Calculated properties

compound & symmetry & expt. & theory & theoretical energy band gap [eV] \\
\hline
Cs$_{2}$AgCuF$_{6}$ (cesium silver copper fluoride) & Fm-3m, #225 & - & HSE06 hybrid DFT & 2.42 \\
CaEu$_{2}$SnS$_{4}$ (calcium europium tin sulfide) & Cmmm, #65 & - & HSE06 hybrid DFT & 1.28 \\
RhNbO4 & Cmm2 & - & an optimally tuned hybrid with spin-orbit coupling & 1.61 \\
Ni$_{4}$BeB (nickel beryllium boride) & P4/nbm, #125 & - & r2SCAN meta-GGA & 0.00 \\
Li3Bi & P63/m & Li3Bi (Fm-3m): band gap = 0.7 eV (thermal gap) & HSE06 hybrid DFT & 0.48 \\
RbAu2Br5Cl2 & C2/c & - & r2SCAN+rVV10 & 0.84 \\
Sc$_{2}$Ni$_{3}$CuSi$_{4}$ (scandium nickel copper silicide) & P-4m2, #115 & - & r2SCAN meta-GGA & 0.00 \\
AuInSiSe4 & C2/c & - & HSE06 hybrid DFT & 2.19 \\
cubic calcium zirconium trioxide & - & - & r2SCAN meta-GGA & 3.90 \\
rubidium tin tribromide & Pnma, #62 & - & HSE06 hybrid DFT & 1.60 \\
Sc-Tl compound Sc$_{7}$Tl$_{3}$ & Immm, #71 & - & r2SCAN meta-GGA & 0.00 \\
Cs$_{3}$AcF$_{6}$ (cesium actinium fluoride) & R-3, #148 & - & HSE06 hybrid DFT & 7.34 \\
RbK5Na4Lu14O26 & Pm & - & r2SCANh & 4.96 \\
PbPt2I6 & P-1 & - & HSE06 hybrid DFT & 1.52 \\
La$_{2}$ZnN$_{2}$I$_{2}$ & I-4m2, #119 & - & r2SCANh & 0.64 \\
ZnMnF$_{5}$ (zinc manganese fluoride) & C2/c, #15 & - & r2SCAN+U & 2.05 \\